{"compound": "amorphous form of InGaZnO4", "system": "In atom (neighbours O at 2.16, 2.18, 2.18, 2.24, 2.24 and 2.26 Å; nearest metal Ga at 2.97 Å; 2.87 Å from the defect) at interstitial H (charge 0; as H on metal; nearest metals Zn at 1.8 Å, Zn at 2.4 Å, Ga at 2.4 Å, In at 2.5 Å and In at 2.9 Å)", "method": "LAK on r2SCAN geometries", "remark": "a learned potential made the glass; the isotropic part lacks core polarization; this form is never the stable one in HSE06", "¹¹⁵In hyperfine tensor average (A_xx + A_yy + A_zz)/3 [MHz]": -41.8, "smallest-magnitude principal value of the ¹¹⁵In hyperfine tensor [MHz]": -41.3, "middle eigenvalue of the In-115 hyperfine matrix (ordered by magnitude) [MHz]": -42.0, "largest-magnitude eigenvalue of the In-115 hyperfine matrix [MHz]": -42.2}
{"compound": "amorphous 1:3:2 indium-gallium-zinc oxide", "system": "In atom (neighbours O at 2.06, 2.07, 2.11 and 2.20 Å; nearest metal Zn at 3.11 Å; 2.26 Å from the defect) at an O vacancy (charge +1; the missing O was bonded to 2 In and 1 Ga; nearest metals In at 1.6 Å, In at 2.3 Å, Ga at 2.8 Å, Zn at 3.3 Å and Ga at 3.4 Å)", "method": "LAK on r2SCAN geometries", "remark": "not checked against measurements; a learned potential made the glass; the isotropic part lacks core polarization; this form is never the stable one in HSE06", "¹¹⁵In hyperfine tensor average (A_xx + A_yy + A_zz)/3 [MHz]": 331, "smallest-magnitude principal value of the ¹¹⁵In hyperfine tensor [MHz]": 296, "middle eigenvalue of the In-115 hyperfine matrix (ordered by magnitude) [MHz]": 299, "largest-magnitude eigenvalue of the In-115 hyperfine matrix [MHz]": 398}
{"compound": "amorphous 2:3:1 indium-gallium-zinc oxide", "system": "In atom (neighbours O at 2.04, 2.06, 2.06, 2.13 and 2.64 Å; nearest metal Zn at 2.81 Å; 4.97 Å from the defect) at an O vacancy (charge +1; the missing O was bonded to 2 In and 1 Ga; nearest metals Ga at 1.8 Å, In at 2.5 Å, In at 2.5 Å, Zn at 2.9 Å and Ga at 3.0 Å)", "method": "LAK on r2SCAN geometries", "remark": "not checked against measurements; a learned potential made the glass; it may ionize in a larger cell; the isotropic part lacks core polarization; this form is never the stable one in HSE06", "¹¹⁵In hyperfine tensor average (A_xx + A_yy + A_zz)/3 [MHz]": 264, "smallest-magnitude principal value of the ¹¹⁵In hyperfine tensor [MHz]": 259, "middle eigenvalue of the In-115 hyperfine matrix (ordered by magnitude) [MHz]": 259, "largest-magnitude eigenvalue of the In-115 hyperfine matrix [MHz]": 275}
{"compound": "amorphous 3:2:1 indium-gallium-zinc oxide", "system": "In atom (neighbours O at 2.05, 2.08, 2.14, 2.22, 2.28 and 2.34 Å; nearest metal Zn at 3.06 Å; 8.39 Å from the defect) at interstitial H (charge 0; as H on metal; nearest metals Ga at 1.8 Å, In at 2.0 Å, Zn at 2.4 Å, In at 2.5 Å and Ga at 2.8 Å)", "method": "HSE06 on r2SCAN geometries", "remark": "a learned potential made the glass; the structure isn't a minimum in HSE06; this method's Ga and In couplings were 30 to 70% too small in two measured radicals; the isotropic part lacks core polarization; this form is never the stable one in HSE06", "¹¹⁵In hyperfine tensor average (A_xx + A_yy + A_zz)/3 [MHz]": -99.0, "smallest-magnitude principal value of the ¹¹⁵In hyperfine tensor [MHz]": -97.0, "middle eigenvalue of the In-115 hyperfine matrix (ordered by magnitude) [MHz]": -98.0, "largest-magnitude eigenvalue of the In-115 hyperfine matrix [MHz]": -100}
{"compound": "amorphous 2:1:2 indium-gallium-zinc oxide", "system": "In atom (neighbours O at 2.10, 2.12, 2.15, 2.24 and 2.32 Å; nearest metal Zn at 2.99 Å; 3.68 Å from the defect) at interstitial H (charge 0; as H on metal; nearest metals Zn at 1.7 Å, Zn at 1.8 Å, In at 2.9 Å, In at 3.3 Å and In at 3.5 Å)", "method": "HSE06 on r2SCAN geometries", "remark": "a learned potential made the glass; the structure isn't a minimum in HSE06; this method's Ga and In couplings were 30 to 70% too small in two measured radicals; the isotropic part lacks core polarization; this form is never the stable one in HSE06", "¹¹⁵In hyperfine tensor average (A_xx + A_yy + A_zz)/3 [MHz]": -35.5, "smallest-magnitude principal value of the ¹¹⁵In hyperfine tensor [MHz]": -34.9, "middle eigenvalue of the In-115 hyperfine matrix (ordered by magnitude) [MHz]": -35.4, "largest-magnitude eigenvalue of the In-115 hyperfine matrix [MHz]": -36.4}
{"compound": "amorphous oxide of In and Zn in the atomic ratio 1:3", "system": "In atom (neighbours O at 2.14, 2.15, 2.16, 2.18, 2.39 and 2.46 Å; H at 2.13 Å; nearest metal Zn at 2.99 Å; 2.13 Å from the defect) at interstitial H (charge 0; as H on metal; nearest metals Zn at 1.7 Å, Zn at 1.9 Å, In at 2.1 Å, In at 2.7 Å and Zn at 3.1 Å)", "method": "HSE06 on r2SCAN geometries", "remark": "a learned potential made the glass; the structure isn't a minimum in HSE06; this method's Ga and In couplings were 30 to 70% too small in two measured radicals; the isotropic part lacks core polarization; this form is never the stable one in HSE06", "¹¹⁵In hyperfine tensor average (A_xx + A_yy + A_zz)/3 [MHz]": -162, "smallest-magnitude principal value of the ¹¹⁵In hyperfine tensor [MHz]": -139, "middle eigenvalue of the In-115 hyperfine matrix (ordered by magnitude) [MHz]": -172, "largest-magnitude eigenvalue of the In-115 hyperfine matrix [MHz]": -174}
{"compound": "amorphous 2:1:3 indium-gallium-zinc oxide", "system": "In atom (neighbours O at 2.06, 2.07, 2.08, 2.18 and 2.28 Å; nearest metal Ga at 3.27 Å; 4.31 Å from the defect) at an O vacancy (charge +1; the missing O was bonded to 2 In and 2 Zn; nearest metals Zn at 2.0 Å, In at 2.1 Å, In at 2.4 Å, Zn at 2.8 Å and In at 3.4 Å)", "method": "HSE06 on r2SCAN geometries", "remark": "not checked against measurements; a learned potential made the glass; it may ionize in a larger cell; this method's Ga and In couplings were 30 to 70% too small in two measured radicals; the isotropic part lacks core polarization; this form is never the stable one in HSE06", "¹¹⁵In hyperfine tensor average (A_xx + A_yy + A_zz)/3 [MHz]": 116, "smallest-magnitude principal value of the ¹¹⁵In hyperfine tensor [MHz]": 115, "middle eigenvalue of the In-115 hyperfine matrix (ordered by magnitude) [MHz]": 115, "largest-magnitude eigenvalue of the In-115 hyperfine matrix [MHz]": 117}
{"compound": "amorphous form of In2O3", "system": "In atom (neighbours O at 2.07, 2.11, 2.12 and 2.27 Å; nearest metal In at 3.04 Å; 2.11 Å from the defect) at an O vacancy (charge +1; the missing O was bonded to 3 In; nearest metals In at 2.0 Å, In at 2.1 Å, In at 2.5 Å, In at 3.4 Å and In at 3.7 Å)", "method": "r2SCAN", "remark": "not checked against measurements; a learned potential made the glass; this method's Ga and In couplings were 30 to 70% too small in two measured radicals; the isotropic part lacks core polarization; this form is never the stable one in HSE06", "¹¹⁵In hyperfine tensor average (A_xx + A_yy + A_zz)/3 [MHz]": 1096, "smallest-magnitude principal value of the ¹¹⁵In hyperfine tensor [MHz]": 1035, "middle eigenvalue of the In-115 hyperfine matrix (ordered by magnitude) [MHz]": 1037, "largest-magnitude eigenvalue of the In-115 hyperfine matrix [MHz]": 1216}
{"compound": "amorphous In-Zn oxide (In:Zn = 1:1)", "system": "In atom (neighbours O at 2.13, 2.14, 2.16, 2.20, 2.31 and 2.43 Å; nearest metal Zn at 3.11 Å; 4.53 Å from the defect) at an O vacancy (charge +1; the missing O was bonded to 3 In and 1 Zn; nearest metals In at 2.1 Å, In at 2.5 Å, Zn at 2.6 Å, In at 2.9 Å and Zn at 3.4 Å)", "method": "HSE06 on r2SCAN geometries", "remark": "not checked against measurements; a learned potential made the glass; it may ionize in a larger cell; this method's Ga and In couplings were 30 to 70% too small in two measured radicals; the isotropic part lacks core polarization; this form is never the stable one in HSE06", "¹¹⁵In hyperfine tensor average (A_xx + A_yy + A_zz)/3 [MHz]": 102, "smallest-magnitude principal value of the ¹¹⁵In hyperfine tensor [MHz]": 99.0, "middle eigenvalue of the In-115 hyperfine matrix (ordered by magnitude) [MHz]": 100, "largest-magnitude eigenvalue of the In-115 hyperfine matrix [MHz]": 108}
{"compound": "amorphous 1:1:2 indium-gallium-zinc oxide", "system": "In atom (neighbours O at 2.09, 2.16, 2.18, 2.24 and 2.34 Å; H at 2.20 Å; nearest metal Zn at 2.91 Å; 2.09 Å from the defect) at an O vacancy holding one H (charge 0; as H on metal; the missing O was bonded to 1 In, 1 Ga and 2 Zn; nearest metals Zn at 1.9 Å, Ga at 2.0 Å, In at 2.1 Å, Zn at 2.3 Å and Zn at 3.4 Å)", "method": "LAK on r2SCAN geometries", "remark": "not checked against measurements; a learned potential made the glass; it may ionize in a larger cell; the isotropic part lacks core polarization; this form is never the stable one in HSE06", "¹¹⁵In hyperfine tensor average (A_xx + A_yy + A_zz)/3 [MHz]": 85.0, "smallest-magnitude principal value of the ¹¹⁵In hyperfine tensor [MHz]": 82.0, "middle eigenvalue of the In-115 hyperfine matrix (ordered by magnitude) [MHz]": 82.0, "largest-magnitude eigenvalue of the In-115 hyperfine matrix [MHz]": 90.0}
{"compound": "amorphous oxide of In and Zn in the atomic ratio 1:2", "system": "In atom (neighbours O at 2.08, 2.08, 2.09, 2.15 and 2.35 Å; nearest metal Zn at 3.10 Å; 4.42 Å from the defect) at an O vacancy (charge +1; the missing O was bonded to 4 In; nearest metals In at 1.9 Å, In at 2.1 Å, In at 2.5 Å, Zn at 2.9 Å and In at 2.9 Å)", "method": "HSE06 on r2SCAN geometries", "remark": "not checked against measurements; a learned potential made the glass; it may ionize in a larger cell; this method's Ga and In couplings were 30 to 70% too small in two measured radicals; the isotropic part lacks core polarization; this form is never the stable one in HSE06", "¹¹⁵In hyperfine tensor average (A_xx + A_yy + A_zz)/3 [MHz]": 45.6, "smallest-magnitude principal value of the ¹¹⁵In hyperfine tensor [MHz]": 44.9, "middle eigenvalue of the In-115 hyperfine matrix (ordered by magnitude) [MHz]": 45.1, "largest-magnitude eigenvalue of the In-115 hyperfine matrix [MHz]": 46.9}
{"compound": "amorphous 1:1:4 indium-gallium-zinc oxide", "system": "In atom (neighbours O at 2.09, 2.11, 2.24, 2.34 and 2.49 Å; nearest metal Zn at 2.94 Å; 1.93 Å from the defect) with the most spin in its sphere at an O vacancy (charge +1; the missing O was bonded to 1 In, 1 Ga and 1 Zn; nearest metals In at 1.9 Å, Zn at 2.2 Å, Ga at 2.8 Å, Zn at 3.1 Å and Zn at 3.3 Å)", "method": "r2SCAN", "remark": "not checked against measurements; a learned potential made the glass; it may ionize in a larger cell; this method's Ga and In couplings were 30 to 70% too small in two measured radicals; the isotropic part lacks core polarization; this form is never the stable one in HSE06", "¹¹⁵In hyperfine tensor average (A_xx + A_yy + A_zz)/3 [MHz]": 3920, "smallest-magnitude principal value of the ¹¹⁵In hyperfine tensor [MHz]": 3863, "middle eigenvalue of the In-115 hyperfine matrix (ordered by magnitude) [MHz]": 3865, "largest-magnitude eigenvalue of the In-115 hyperfine matrix [MHz]": 4031}
{"compound": "amorphous 3:1:1 indium-gallium-zinc oxide", "system": "In atom (neighbours O at 2.02, 2.11, 2.13, 2.17 and 2.45 Å; nearest metal In at 3.24 Å; 4.25 Å from the defect) at an O vacancy (charge +1; the missing O was bonded to 2 In and 1 Ga; nearest metals Ga at 1.9 Å, In at 2.2 Å, In at 2.6 Å, In at 3.5 Å and In at 3.7 Å)", "method": "r2SCAN", "remark": "not checked against measurements; a learned potential made the glass; it may ionize in a larger cell; this method's Ga and In couplings were 30 to 70% too small in two measured radicals; the isotropic part lacks core polarization; this form is never the stable one in HSE06", "¹¹⁵In hyperfine tensor average (A_xx + A_yy + A_zz)/3 [MHz]": 398, "smallest-magnitude principal value of the ¹¹⁵In hyperfine tensor [MHz]": 392, "middle eigenvalue of the In-115 hyperfine matrix (ordered by magnitude) [MHz]": 392, "largest-magnitude eigenvalue of the In-115 hyperfine matrix [MHz]": 409}
{"compound": "amorphous 4:1:1 indium-gallium-zinc oxide", "system": "In atom (neighbours O at 2.08, 2.12, 2.22, 2.27 and 2.32 Å; nearest metal In at 2.83 Å; 1.8 Å from the defect) with the most spin in its sphere at an O vacancy (charge +1; the missing O was bonded to 3 In; nearest metals In at 1.8 Å, In at 2.3 Å, In at 2.7 Å, In at 3.8 Å and In at 3.9 Å)", "method": "r2SCAN", "remark": "not checked against measurements; a learned potential made the glass; it may ionize in a larger cell; this method's Ga and In couplings were 30 to 70% too small in two measured radicals; the isotropic part lacks core polarization; this form is never the stable one in HSE06", "¹¹⁵In hyperfine tensor average (A_xx + A_yy + A_zz)/3 [MHz]": 1594, "smallest-magnitude principal value of the ¹¹⁵In hyperfine tensor [MHz]": 1549, "middle eigenvalue of the In-115 hyperfine matrix (ordered by magnitude) [MHz]": 1550, "largest-magnitude eigenvalue of the In-115 hyperfine matrix [MHz]": 1682}
{"compound": "amorphous oxide of In and Ga in the atomic ratio 3:1", "system": "In atom (neighbours O at 2.05, 2.13, 2.13, 2.22 and 2.29 Å; nearest metal Ga at 3.27 Å; 2.25 Å from the defect) at an O vacancy (charge +1; the missing O was bonded to 4 In; nearest metals In at 2.2 Å, In at 2.3 Å, In at 2.3 Å, In at 2.4 Å and In at 3.6 Å)", "method": "LAK on r2SCAN geometries", "remark": "not checked against measurements; a learned potential made the glass; it may ionize in a larger cell; the isotropic part lacks core polarization; this form is never the stable one in HSE06", "¹¹⁵In hyperfine tensor average (A_xx + A_yy + A_zz)/3 [MHz]": 466, "smallest-magnitude principal value of the ¹¹⁵In hyperfine tensor [MHz]": 444, "middle eigenvalue of the In-115 hyperfine matrix (ordered by magnitude) [MHz]": 446, "largest-magnitude eigenvalue of the In-115 hyperfine matrix [MHz]": 508}
{"compound": "amorphous 2:1:1 indium-gallium-zinc oxide", "system": "In atom (neighbours O at 2.02, 2.13, 2.16, 2.18 and 2.20 Å; H at 2.09 Å; nearest metal Zn at 2.88 Å; 2.09 Å from the defect) at an O vacancy holding two H (charge +1; as two H on metals; the missing O was bonded to 1 In, 1 Ga and 1 Zn; nearest metals Zn at 1.7 Å, Ga at 2.0 Å, In at 2.3 Å, Ga at 2.8 Å and Zn at 3.6 Å)", "method": "LAK on r2SCAN geometries", "remark": "a learned potential made the glass; the structure isn't a minimum in HSE06; the isotropic part lacks core polarization; this form is never the stable one in HSE06", "¹¹⁵In hyperfine tensor average (A_xx + A_yy + A_zz)/3 [MHz]": -40.4, "smallest-magnitude principal value of the ¹¹⁵In hyperfine tensor [MHz]": -24.5, "middle eigenvalue of the In-115 hyperfine matrix (ordered by magnitude) [MHz]": -46.7, "largest-magnitude eigenvalue of the In-115 hyperfine matrix [MHz]": -50.0}
{"compound": "amorphous oxide of In and Ga in the atomic ratio 1:2", "system": "metal with the most spin at an O vacancy (charge +1)", "method": "HSE06 on r2SCAN geometries", "remark": "not checked against measurements; a learned potential made the glass; this method's Ga and In couplings were 30 to 70% too small in two measured radicals; the isotropic part lacks core polarization; such forms are almost never the stable ones; some sites may ionize in a larger cell", "isotropic ¹¹⁵In hyperfine coupling (mean over 6 sites where that is In) [MHz]": 3813, "minimum isotropic ¹¹⁵In hyperfine coupling constant among 6 sites where that atom is In [MHz]": 1784, "isotropic hyperfine coupling constant (hfcc) of indium-115, maximum for the 6 sites in which that atom is indium [MHz]": 6527, "scatter (1σ) of the isotropic ¹¹⁵In hyperfine coupling (over 6 sites where that is In) [MHz]": 1830, "isotropic ⁶⁹Ga hyperfine coupling (mean over 19 sites where that is Ga) [MHz]": 1906, "isotropic ⁶⁹Ga hyperfine coupling (lowest of 19 sites where that is Ga) [MHz]": 941}
{"compound": "amorphous 4:2:3 indium-gallium-zinc oxide", "system": "In atom (neighbours O at 2.10, 2.27, 2.35 and 2.48 Å; nearest metal Zn at 3.13 Å; 1.5 Å from the defect) with the most spin in its sphere at an O vacancy (charge +1; the missing O was bonded to 1 In, 1 Ga and 1 Zn; nearest metals In at 1.5 Å, Zn at 2.1 Å, Zn at 2.8 Å, Ga at 3.2 Å and Ga at 3.4 Å)", "method": "HSE06 on r2SCAN geometries", "remark": "not checked against measurements; a learned potential made the glass; this method's Ga and In couplings were 30 to 70% too small in two measured radicals; the isotropic part lacks core polarization; this form is never the stable one in HSE06", "¹¹⁵In hyperfine tensor average (A_xx + A_yy + A_zz)/3 [MHz]": 6028, "smallest-magnitude principal value of the ¹¹⁵In hyperfine tensor [MHz]": 5954, "middle eigenvalue of the In-115 hyperfine matrix (ordered by magnitude) [MHz]": 5957, "largest-magnitude eigenvalue of the In-115 hyperfine matrix [MHz]": 6174}
{"compound": "amorphous oxide of In and Ga in the atomic ratio 1:1", "system": "In atom (neighbours O at 2.07, 2.15, 2.16 and 2.44 Å; nearest metal Ga at 3.32 Å; 2.15 Å from the defect) with the most spin in its sphere at an O vacancy (charge +1; the missing O was bonded to 2 In and 1 Ga; nearest metals In at 2.1 Å, In at 2.3 Å, Ga at 3.3 Å, In at 3.4 Å and In at 3.6 Å)", "method": "LAK on r2SCAN geometries", "remark": "not checked against measurements; a learned potential made the glass; it may ionize in a larger cell; the isotropic part lacks core polarization; this form is never the stable one in HSE06", "¹¹⁵In hyperfine tensor average (A_xx + A_yy + A_zz)/3 [MHz]": 4753, "smallest-magnitude principal value of the ¹¹⁵In hyperfine tensor [MHz]": 4682, "middle eigenvalue of the In-115 hyperfine matrix (ordered by magnitude) [MHz]": 4685, "largest-magnitude eigenvalue of the In-115 hyperfine matrix [MHz]": 4891}